Computed values

1. Hf2AgSb3 (P-4m2), yttrium substitutional on hafnium (YHf), 1 in 8: DFT-PBEsol DOS within ~0.4 eV of EF 0.481 states/eV per atom
2. LiSbO2 (P4mm): rev-vdW-DF2 conduction-band effective mass 0.89 m_0
3. In3GaSb4 (P-43m): PET-MAD-S 1.6+D3(BJ) (machine-learned potential) isotropic shear modulus μ (Hill approximation) 21.80 GPa, Young's modulus (Voigt–Reuss–Hill average) 56.37 GPa, max. Γ phonon freq. (computed cell) 197.3 1/cm, mixing energy relative to InSb and GaSb in the F-43m structure 14.10 meV atom⁻¹, Poisson's ratio (Hill) 0.293, empirically predicted hardness HV 3.293 GPa
4. Hf2LaKO6 (I-42m), sodium substitutional on potassium (NaK), 1 in 4: DFT-PBEsol substitutional energy 0.23 eV
5. Al4N3P (P3m1), neutral N vacancy (site 1 of 3), 32-atom cell, from the pure elements: DFT-PBEsol defect formation enthalpy ΔHf 4.39 eV
6. Ru2FeSn (Fm-3m), neutral Fe-on-Sn antisite, 32-atom cell: AM05 DOS within ~0.4 eV of EF 0.868 states/eV per atom, spin polarization ratio near the Fermi energy 22.33 %, net spin magnetization integrated over the cell 35.46 μ_B, largest on-site spin moment 3.047 μ_B
7. Ti2BC (P21/m): DFT-PBE DOS within ~0.2 eV of EF 0.415 states/eV per atom
8. Heusler InMnNi2 (110), 6.4 Å film: DFT-PBE vacuum work function 4.53 eV